First-principles data

compound	space group	functional	formation energy [eV/atom]
ZnAlBO4	No. 62	DFT-PBEsol	-2.43
Ir3Ga3Ge4	No. 229	DFT-r2SCAN	-0.40
InO(OH)	No. 31	r2SCAN+rVV10	-1.63
WCoSn	F-43m	DFT-r2SCAN	0.39
Be3AlN3	No. 194	DFT-HSE06	-1.19
RuCO3	R-3c	HSE06+D3	-1.05
Ag2PdPtS4	No. 10	DFT-HSE06	-0.31
Cd4Te3S	No. 160	DFT-r2SCAN	-0.59